First-principles data

Measurements on CdO (cubic, Fm-3m) find a density of 8150 kg/m³ (298 K). Measurements on CdO (rocksalt, Fm-3m) find a cohesive energy of 3.2 eV per atom. According to r²SCAN, wurtzite cadmium oxide has a density of 6.56 g/cm³, a signed distance to the hull of all other phases (positive above) of 78 meV/atom and a cohesive energy of the solid of 3.13 eV per atom.
At the r²SCAN+rVV10 level, Ta4N5 [I4/m] shows a density of 13.19 g/cm³, a signed distance to the hull of all other phases (positive above) of 40 meV/atom, a cohesive energy of the solid of 7.66 eV per atom and a DOS at the Fermi level of 0.16 per eV per atom.
At the r²SCAN+rVV10 level, TiK3Se3 [P21/c] shows a density of 3.14 g/cm³, a signed distance to the hull of all other phases (positive above) of 3 meV/atom and a cohesive energy of the solid of 3.67 eV per atom.
At the r²SCAN+U level, Sr2MnGe2O7 [P-421m] shows a density of 4.42 g/cm³ and a signed distance to the hull of all other phases (positive above) of -7 meV/atom.
According to r²SCAN, Pb5Zr2Ti3O15 [Pmm2] has a density of 7.76 g/cm³, a signed distance to the hull of all other phases (positive above) of 27 meV/atom and a cohesive energy of the solid of 5.88 eV per atom.
At the r²SCANh level, FeCu3Na4O8 [R-3m] shows a density of 4.82 g/cm³ and a signed distance to the hull of all other phases (positive above) of 23 meV/atom.
At the r²SCAN level, Dy3Pt5Ga6 [Pmmn] shows a density of 12.53 g/cm³, a signed distance to the hull of all other phases (positive above) of -11 meV/atom and a DOS at the Fermi level of 0.48 per eV per atom.
According to r²SCAN, Al2Zr3O [P4132] has a density of 5.71 g/cm³, a signed distance to the hull of all other phases (positive above) of 4 meV/atom, a cohesive energy of the solid of 5.84 eV per atom and a DOS at the Fermi level of 0.30 per eV per atom.
In experiments on InTi2N (P63/mmc), the density is 6.54 g/cm³ (theoretical density from lattice parameters). According to r²SCAN, InTi2N MAX phase has a density of 6.47 g/cm³, a signed distance to the hull of all other phases (positive above) of -53 meV/atom and a DOS at the Fermi level of 0.56 per eV per atom.
At the r²SCAN level, Pt2Ho2O7 [Fd-3m] shows a density of 10.59 g/cm³ and a signed distance to the hull of all other phases (positive above) of -148 meV/atom.
At the r²SCAN level, Heusler AlHfNi2 [Fm-3m] shows a density of 9.72 g/cm³, a signed distance to the hull of all other phases (positive above) of 17 meV/atom, a cohesive energy of the solid of 5.45 eV per atom and a DOS at the Fermi level of 0.67 per eV per atom.
When Bi2O3 (P21/c) is measured, the density is 9.4 g/cm³ (α, X-ray density) and the cohesive energy is 1735.6 kJ/mol (298 K, enthalpy of atomisation at 298.15 K). According to r²SCAN+rVV10, alpha-bismuth oxide has a density of 9.52 g/cm³, a signed distance to the hull of all other phases (positive above) of -50 meV/atom and a cohesive energy of the solid of 4.07 eV per atom.